With HSE06-D3(BJ)//r²SCAN+rVV10, we obtain for the etch step *Al + *NH2 + HBr(g) → *Al-Br + NH3(g) (HBr turning NH2 into NH3; once the site has reacted with 1 HBr) on F/H-terminated AlN(10-10) (one F per surface Al, one H per surface N) (0.93 nm² supercell) (remark: not checked against measurements; other bonds change too; the reference surface relaxed to a lower form) a net energy change from separated reactants to separated products at the best site located of 0.39 eV.

With r²SCAN+rVV10, we obtain for the reaction Si-CH3 + H2S → Si-SH + CH4 of one molecule with one Si-CH3 bond in porous low-k organosilicate glass (SiCOH) with two methyl groups per three Si atoms (simulated as Si27C18O45H54) (attack at the Si of one SiO3C1 unit, 1.84 Å bond taken as typical, leaving C attached to 3 H and 1 Si at 110°, 111° and 111° to this bond) (remark: this method missed its lab check on reaction energies; the glass is a bond-switching model) an energy of reaction (referenced to the free gas and pristine glass, with the byproduct desorbed to the gas phase, negative when favorable) of -0.65 eV.

With rev-vdW-DF2, we obtain for the reaction HCOO* → HCO* + O* on Pt(111) (remark: not checked against measurements) a reaction energy with each species adsorbed separately of 0.76 eV.

Calculations on the ligand transfer F* + Zn(C2H5)2 → C2H5* + ZnF(C2H5), which hands C2H5 to a top Al atom (originally bonded to 4 F and 2 O) on amorphous-state AlOF (surface unit cell of 1.39 nm²) with RPBE//r²SCAN+rVV10 (remark: not checked against measurements; one site of one small amorphous model; the ligand ends on another atom; the starting site has a lower form) yield a reaction energy from the most strongly bound state found to the separated products of 1.51 eV.

With optB88-vdW//rev-vdW-DF2, we obtain for the reaction Al(CH3)3* → Al(CH3)2* + CH3* on Al/Rh-terminated RhAl(110) precovered with 5.9 Cl per nm² (1.01 nm² cell) (remark: this method puts whole depositions too far uphill; the layer rearranges into a higher form than its reference, and a lower one may exist) a reaction energy with each species adsorbed separately of -0.42 eV.

Calculations on Al(CH3CH(CH2)CH3)3F(a) → Al(CH3CH(CH2)CH3)2F(a) + CH3CH(CH2)CH3(a) on Al-terminated D0_23-type ZrAl3(110) with r²SCAN+rVV10//rev-vdW-DF2 (remark: this method puts whole depositions too far uphill) yield a reaction energy with each species adsorbed separately of -0.35 eV.

With r²SCAN+rVV10//rev-vdW-DF2, we obtain for the decomposition CH3C(CH)CH3* → CH3CCH3* + CH* on MoSi2(110) (tetragonal, Mo/Si-terminated) (remark: not checked against measurements) a reaction energy with each species adsorbed separately of -0.69 eV.

With rev-vdW-DF2, we obtain for the reaction SiF4* → SiF3* + F* on Si-terminated Mo5Si3(110) (remark: not checked against measurements) a reaction energy with each species adsorbed separately of -0.46 eV.

With PBE0-D3(BJ) on r²SCAN+rVV10 geometries, we obtain for the reaction Sn-O + NH3 → Sn-NH2 + H-O of one molecule with one Sn-O bond in SnO2 with an amorphous structure (for one 2.12 Å bond chosen as representative, with 6 O around the Sn under attack and 4 Sn around the leaving O, at 95°, 100° and 117° to the bond) (remark: the same calculation in r2SCAN+rVV10 missed its lab check on reaction energies; a learned potential made the glass; other bonds change too; the search is unsure in glasses with a metal) an energy change on reaction, starting from the free gas and the gas-free glass (negative when favoured) of 1.75 eV.

Calculations on C2H6* dissociation into C2H5* + H* on ScSi(010) (Sc/Si termination, c < a < b setting) with optB88-vdW//rev-vdW-DF2 (remark: not checked against measurements) yield a reaction energy with each species adsorbed separately of -0.13 eV.

Calculations on *CHCHCHCCHCH → *CHCHCCHCHC + *H over Rh(100) with rev-vdW-DF2 (remark: not checked against measurements) yield a reaction energy with each species adsorbed separately of -0.16 eV.

Calculations on the etch step SOCl2(g) → Cl (on 4 Sr) + SOCl (on 1 O and 3 Sr), with the surface's Ti-O, Sr-O, Sr-O and Sr-O parted (SOCl2 breaking its S-Cl bond) on bare tetragonal SrTiO3(001), SrO-ended (1.21 nm² cell) with RPBE//r²SCAN+rVV10 (remark: not checked against measurements) yield a reaction energy relative to the separated reactants of -4.14 eV.

With r²SCAN+rVV10//rev-vdW-DF2, we obtain for cleavage of hydrogen from surface-bound CH3CCH, with CH2CCH and H both staying adsorbed, on NiAl(100) terminated by aluminum (remark: not checked against measurements) a reaction energy with each species adsorbed separately of -0.40 eV.

Calculations on SiBr3N(CH3)2* dissociation into N(CH3)2* + SiBr3* on the silicon-terminated (210) surface of HfSi (b < c < a setting) with RPBE//rev-vdW-DF2 (remark: not checked against measurements) yield a reaction energy with each species adsorbed separately of -1.30 eV.

Calculations on the etch step *OH + *OH → *O + H2O(g) (H2O forming from OH and a neighbouring OH; once the site has reacted with 2 HF) on bare monoclinic WO3(001) (1.08 nm² cell) with ωB97M-V//r²SCAN+rVV10 (remark: not checked against measurements; the initial surface may have a lower form) yield an energy change of reaction through to fully separated products of 2.06 eV and an energy of reaction to the adsorbed products, desorption energy not included of -0.19 eV.

Calculations on the reaction Si-N + HBr → Si-Br + H-N of one molecule with one Si-N bond in amorphous Si4O5N2 (at one 1.73 Å bond picked as typical, with the attacked Si bonded to 3 O and 1 N, and the leaving N to 3 Si at angles of 111° and 117° to the bond) with r²SCAN on r²SCAN+rVV10 geometries (remark: the same calculation in r2SCAN+rVV10 missed its lab check on reaction energies; a learned potential made the glass; the attacked bond doesn't fully break) yield an energy change on reaction, starting from the free gas and the gas-free glass (negative when favoured) of 2.19 eV.